DFT results

formula, case, theory, remark, final-state component of the Al 2p3/2 CLS (referenced to the substrate line) [eV]
"(0001)-oriented AlN with three-quarters of a monolayer of fluorine atoms, referenced to the topmost aluminum layer", "surface Al atom (bonded to F and 3 N; 1.7 Å below the adsorbate-free surface's top heavy atom; one of 2 alike) beside intact adsorbed ZrCl4, 1.00 nm⁻² coverage", r2SCAN ΔSCF on r2SCAN+rVV10 geometries, "its lab check passed, but had no case like this; the slab has an unscreened polarization field; a bond of the surface opens", 0.39